When BaAg$_{2}$GeTeS$_{3}$ in P1 is calculated with r2SCAN+rVV10, the electric field gradient (EFG) V$_{zz}$ at barium nuclei is 3.05 ×10²¹ V/m², the barium electric field gradient (EFG) asymmetry parameter is 0.99, the magnitude of e²qQ/h at the Ba site is 17.4 MHz, the position of the highest-frequency peak in the barium NQR spectrum is 10.0 MHz, the electric field gradient (EFG) V$_{zz}$ at germanium nuclei is 2.04 ×10²¹ V/m² and the germanium electric field gradient (EFG) asymmetry parameter is 0.92.
We ran r2SCAN on LaCoIn$_{4}$ in Pmma and found that its electric field gradient (EFG) V$_{zz}$ at lanthanum nuclei is 6.26 ×10²¹ V/m², its lanthanum electric field gradient (EFG) asymmetry parameter is 0.60, its magnitude of e²qQ/h at the La site is 31.2 MHz, its position of the highest-frequency peak in the lanthanum NQR spectrum is 6.43 MHz, its electric field gradient (EFG) V$_{zz}$ at cobalt nuclei is 1.17 ×10²¹ V/m² and its cobalt electric field gradient (EFG) asymmetry parameter is 0.68.
We ran r2SCAN on NbVMo$_{14}$ in Cmmm and found that its electric field gradient (EFG) V$_{zz}$ at niobium nuclei is 0.45 ×10²¹ V/m², its niobium electric field gradient (EFG) asymmetry parameter is 0.01, its magnitude of e²qQ/h at the Nb site is 3.45 MHz, its position of the highest-frequency peak in the niobium NQR spectrum is 0.574 MHz, its electric field gradient (EFG) V$_{zz}$ at vanadium nuclei is -0.66 ×10²¹ V/m² and its vanadium electric field gradient (EFG) asymmetry parameter is 0.31.
When KOs$_{2}$O$_{8}$ in P$\bar{1}$ is calculated with r2SCAN+rVV10, the electric field gradient (EFG) V$_{zz}$ at potassium nuclei is -1.98 ×10²¹ V/m², the potassium electric field gradient (EFG) asymmetry parameter is 0.55, the magnitude of e²qQ/h at the K site is 2.89 MHz and the position of the highest-frequency peak in the potassium NQR spectrum is 1.52 MHz.
When Ac$_{2}$ClF$_{5}$ in Immm is calculated with r2SCAN, the electric field gradient (EFG) V$_{zz}$ at actinium nuclei is 24.5 ×10²¹ V/m², the actinium electric field gradient (EFG) asymmetry parameter is 0.47, the electric field gradient (EFG) V$_{zz}$ at chlorine nuclei is -5.31 ×10²¹ V/m², the chlorine electric field gradient (EFG) asymmetry parameter is 0.05, the magnitude of e²qQ/h at the Cl site is 10.5 MHz and the position of the highest-frequency peak in the chlorine NQR spectrum is 5.24 MHz.
When KMnCl$_{2}$F in P4/mmm is calculated with r2SCAN+U, the electric field gradient (EFG) V$_{zz}$ at fluorine nuclei is 8.74 ×10²¹ V/m² and the fluorine electric field gradient (EFG) asymmetry parameter is 0.00.
When C$_{17}$H$_{16}$Cl$_{2}$FePdS$_{2}$ in P$\bar{1}$ is calculated with r2SCAN+rVV10, the electric field gradient (EFG) V$_{zz}$ at iron nuclei is 11.6 ×10²¹ V/m² and the iron electric field gradient (EFG) asymmetry parameter is 0.16.
When Cu$_{3}$Mn$_{4}$ThO$_{12}$ in Im$\bar{3}$ is calculated with r2SCAN+U, the electric field gradient (EFG) V$_{zz}$ at copper nuclei is -9.24 ×10²¹ V/m², the copper electric field gradient (EFG) asymmetry parameter is 0.29, the magnitude of e²qQ/h at the Cu site is 49.1 MHz, the position of the highest-frequency peak in the copper NQR spectrum is 24.9 MHz, the electric field gradient (EFG) V$_{zz}$ at manganese nuclei is -0.88 ×10²¹ V/m² and the manganese electric field gradient (EFG) asymmetry parameter is 0.00.